Simulation summary

transition-state theory on r2SCAN+rVV10 run on bare amorphous HfO2, reaction Ru(dmbd)(CO)3 → Ru(dmbd)(CO)2* + CO (Ru(dmbd)(CO)3 = tricarbonyl(2,3-dimethylbutadiene)ruthenium), 1.19 nm² cell, gas at 10 Pa (remark: this method missed its lab check on sticking probabilities; a lower path may exist; one patch of a glass that a learned potential made) finished: log10 of the site-normalised net rate (s⁻¹) at 150 °C, parallel reactions not considered = -3.6, log10 of the site-normalised net rate (s⁻¹) at 250 °C, parallel reactions not considered = -3.0, log10 of the site-normalised net rate (s⁻¹) at 350 °C, parallel reactions not considered = -2.9, log10 of the site-normalised net rate (s⁻¹) at 450 °C, parallel reactions not considered = -2.9